Calculated properties

crystal; case; functional; remark; Et − Ev (0/-1), Si [eV]
SiO2/Si(001) (model 3); Si dangling bond (backed by three Si, a centre of the Pb family) with B in place of the Si near the interface, in the silicon, 0.9 Å away from interface 1; HSE06; "one site in one model; this method missed its lab check"; 1.11